Formula, Space group, Method, Remark, Result
ZnCr5N4, Cmcm, DFT-r2SCAN, -, total magnetic moment per atom 0.00 μB per atom
Nb3Mn, Immm, DFT-r2SCAN, -, formation energy 0.09 eV atom⁻¹
Fe3Al2, I4_1/amd, revTPSS, -, V/N 11.8 Å³/atom
Sc4MgSi2, P-1, DFT-r2SCAN, -, formation energy -0.60 eV atom⁻¹
BaSrZrO4, Pbcm, DFT-r2SCAN, -, theoretical smallest valence-to-conduction band separation at the same k-point 3.88 eV
CuZnO2, Pna2_1, r2SCAN+U, the magnetic order is undecided, total magnetic moment per atom 0.25 μB per atom
Bi2CuGaO6, R3, DFT-HSE06, -, formation energy -1.05 eV atom⁻¹
zirconium nitride fluoride, F-43m, DFT-r2SCAN, -, mass density 5.94 g/cm³; energy above the convex hull of competing phases 232 meV atom⁻¹; atomization energy per atom 6.39 eV atom⁻¹
lithium borocarbide, F-43m, DFT-r2SCAN, -, mass density 2.63 g/cm³; energy above the convex hull of competing phases 614 meV atom⁻¹; atomization energy per atom 4.96 eV atom⁻¹
Ti2CrZnAl4, P4/mmm, DFT-PBEsol, -, V/N 14.6 Å³/atom
V3NiSb5, P-3m1, r2SCAN+rVV10, -, V/N 21.3 Å³/atom
Pb2SbBr, R-3m, HSEsol, -, formation energy -0.38 eV atom⁻¹